With B3LYP-D4/C-PCM, we obtain for intermediate IM2 in the attack of HF on SiF3-N(CH3)2 (a molecular model of SiCN) leading to Si–N cleavage in water (3 further explicit waters, etchant at 1 mol/L, associative path; at this point: adduct) a Si-N distance (bond to the leaving group) of 1.926 Å. With B3LYP-D4/C-PCM, we obtain for the second transition state for breaking the Si-N bond between Si(NHSiH3)2(NH2) and NHSiH3 by HF plus HCl in water, in a cluster model of silicon nitride (3 further explicit waters, etchant at 1 mol/L, its parts already together, associative path; at this point: H transfer) a Si-N distance (bond to the leaving group) of 1.729 Å and a magnitude of the imaginary frequency of 661 cm-1. Calculations on the first intermediate in the aqueous cleavage of the Si-N bond of SiF2-NH in the ring SiF2NH(SiH2NH) (a cluster model of silicon nitride) by F⁻ (3 further explicit waters, etchant at 1 mol/L, associative path; at this point: adduct) with B3LYP-D4/C-PCM yield a Si-N distance (bond to the leaving group) of 1.859 Å. With B3LYP-D4/C-PCM, we obtain for the third intermediate in breaking the Si-N bond of the silicon nitride model cluster SiF3-NHSi(NH2)3 with water, assisted by H3PO4, in water (3 further explicit waters, etchant at 1 mol/L, associative path; at this point: adduct) a Si-N distance (bond to the leaving group) of 1.939 Å, a Si-O distance (new bond) of 1.657 Å and an angle between the new bond and the bond to the leaving group of 87 degrees. Calculations on the second intermediate in the aqueous cleavage of the Si-N bond of Si(OH)3-NHSiH3 (a cluster model of silicon nitride) by acid hydrolysis with H3O⁺ (4 further explicit waters, etchant at 1 mol/L, associative path; at this point: adduct) with B3LYP-D4/C-PCM yield a Si-N distance (bond to the leaving group) of 2.041 Å. Calculations on the first transition state in the aqueous cleavage of the Si-N bond of SiCl(OH)2-NHSiH3 (a cluster model of nitride with leftover Cl) by HO2⁻ (keeping its O-O bond) (3 further explicit waters, etchant at 1 mol/L, associative path; at this point: Si-O forms) with B3LYP-D4/C-PCM yield a Si-N distance (bond to the leaving group) of 1.710 Å, a magnitude of the imaginary frequency of 58 cm-1, a Si-O distance (forming bond) of 2.614 Å and an angle between the forming bond and the bond to the leaving group of 79 degrees. Calculations on the third transition state in the aqueous cleavage of the Si-N bond of Si(NH2)3-NH2 (a cluster model of silicon nitride) by acid hydrolysis with H3O⁺ (1 further explicit water, etchant at 1 mol/L, associative path; at this point: Si-N breaks) with B3LYP-D4/C-PCM yield a Si-N distance (bond to the leaving group) of 2.819 Å and a magnitude of the imaginary frequency of 114 cm-1. Calculations on the third intermediate in the aqueous cleavage of the Si-N bond of Si(NHSiH3)(NH2)2-NH2 (a cluster model of silicon nitride) by OH⁻ with N(CH3)4⁺ (3 further explicit waters, etchant at 1 mol/L, its parts already together, associative path; at this point: adduct) with B3LYP-D4/C-PCM yield a Si-N distance (bond to the leaving group) of 2.057 Å, a Si-O distance (new bond) of 1.757 Å and an angle between the new bond and the bond to the leaving group of 177 degrees.